Calculated properties

Q: What does r2SCAN+U give for FrLiWO<sub>4</sub> in I-4, #82?
A: The 5d-projected electron count per W site in the occupied bands is 3.2, the occupied W 5d band centre relative to the VBM is -2.94 eV, the 2p-projected electron count per O site in the occupied bands is 4.9 and the occupied O 2p band centre relative to the VBM is -1.49 eV.

Task: estimate the r²SCAN result for the 99Ru Mössbauer parameters of Zr<sub>4</sub>Ru<sub>3</sub>Zn in Pmmm, #47.
Answer: site-averaged isomer shift δ<sub>IS</sub> (rel. to Ru metal) 0.01 mm/s

Q: What does r²SCAN give for Y2MgPt3Ge4 in P-4m2 (remark: metallic, and in good metals electrons carry most of the heat)?
A: The bulk/shear modulus ratio is 3.18, the P-wave velocity V<sub>P</sub> is 4.28 km s⁻¹, the transverse acoustic velocity is 2.01 km s⁻¹, the average elastic wave velocity v<sub>m</sub> is 2.26 km s⁻¹, the θ<sub>D</sub> is 254 K and the theoretical minimum κ<sub>L</sub> is 0.66 W m⁻¹ K⁻¹.

Q: What does r²SCAN give for CaCuScTe<sub>2</sub>S in Cmcm, #63?
A: The electron mass parallel to the a-axis is 0.37 mₑ, the electron effective mass m<sub>e</sub>* along the b direction is 0.66 mₑ and the effective electron mass in the c direction is 0.96 mₑ.

Q: What does r²SCAN give for Na4InSbO6 in C2?
A: The average QTAIM atomic volume of Na is 7.9 Å^3, the average QTAIM atomic volume of In is 12.1 Å^3, the average QTAIM atomic volume of Sb is 9.3 Å^3 and the average QTAIM atomic volume of O is 15.3 Å^3.

Q: What does r²SCAN give for NiRuP in P4/nmm, #129?
A: The density of states at the Fermi energy is 0.41 per eV per atom.

Task: estimate the r2SCAN+rVV10 result for SrYScTe4 in P2/m.
Answer: bulk/shear modulus ratio 1.54, P-wave velocity V<sub>P</sub> 3.64 km s⁻¹, transverse acoustic velocity 2.15 km s⁻¹, average elastic wave velocity v<sub>m</sub> 2.38 km s⁻¹, θ<sub>D</sub> 218 K and theoretical minimum κ<sub>L</sub> 0.42 W m⁻¹ K⁻¹

Task: estimate the r²SCAN result for Mg<sub>2</sub>HfZr in P2<sub>1</sub>/m, #11.
Answer: L* (CIELAB colour) 84, CIELAB a* -3, CIELAB yellow-blue coordinate b* 2 and chroma in the CIE L*a*b* colour space 4

Task: estimate the r2SCAN+U result for Sr<sub>2</sub>YUO<sub>6</sub> in P2<sub>1</sub>/c, #14.
Answer: formation energy per atom -3.61 eV atom⁻¹

Task: estimate the r²SCAN result for Ti<sub>3</sub>Fe<sub>4</sub>P<sub>4</sub> in Immm, #71.
Answer: largest local spin moment inside an integration sphere 1.13 μB and altermagnetic stabilisation energy, min E<sub>other</sub> − min E<sub>AM</sub> -15 meV per magnetic atom

Task: estimate the r²SCAN result for rock-salt YbS.
Answer: reflectance (λ = 450 nm) 14 %, reflectance (λ = 550 nm) 17 %, reflectance (λ = 633 nm) 23 % and reflectance (λ = 650 nm) 24 %

Q: What does r²SCAN give for Ta<sub>4</sub>VGe<sub>3</sub> in I4/mcm, #140?
A: The absolute local spin moment on V including SOC is 0.75 μB.